Calculated properties

Compound  Symmetry  System  Method  Remark  Computed band gap [eV]
orthorhombic Al2PtEu  Cmcm  -  HSE12s  -  0.00
monoclinic La4SbP2Te  P2/m  on the lattice of La4SbP2Se  PBEsol  -  0.00
trigonal Pb2BaTe3  P-3m1  -0.5% biaxial strain in the (0001) plane  evGW0@PBEsol  -  1.77
hexagonal InAl5Ag12  P-62m  -  HISS  -  0.00
FeCo3Al2  P4/mmm  -  PBEsol+DMFT  -  0.00
hexagonal Bi3Se3O  P63/m  -  TPSS  -  0.00
hexagonal Ga2AsTe  P63/mmc  -  HSE06  -  0.00
VMoCr2C2  Pm  -  PBEsol  -  0.00
tetragonal K2MgSiSe4  I-42m  -  r²SCAN  -  1.57
trigonal Zn2Pb4Se5Te  P3m1  -  HSE06  -  0.95
tetragonal Al4Cu3La2Ge  P-4m2  -  HSEsol+SOC  -  0.00
orthorhombic CuO  Cmce  +0.5% uniaxial strain along [100]  LDA  -  0.00
orthorhombic ReCs3O4  Imm2  -  PBEsol  -  1.59
Mg3Cd2HgTe6  Cm  -3% uniaxial strain along [100]  M06-SX  -  1.88
triclinic C5H10N2O7P2  P-1  at 4 GPa  TASK  -  5.58
TaMoCo  I4mm  -  HSE06  -  0.00
orthorhombic Al4CO4  Cmc21  -  HSE06  -  5.22
monoclinic Cd6Pb2Se7S  Cm  -  r2SCANh  -  0.81
tetragonal Pd5VAs  P4/mmm  -  HSE06  doubtful: the cell isn't fully relaxed  0.00
tetragonal CdNi6Ta  P4/mmm  -  LAK  -  0.00
trigonal Al3In3P2As4  P3m1  +0.75% biaxial strain in the (0001) plane  HSE06  -  1.35
cubic Mg6GeO8  Fm-3m  -1.6% biaxial strain in the (001) plane  PBEsol  -  4.30
Ta4Pd4AgAu3  C2  -  PBEsol  -  0.00
rhombohedral Al3GaIn3P7  R3m  +1% biaxial strain in the (0001) plane  HSE06  -  1.94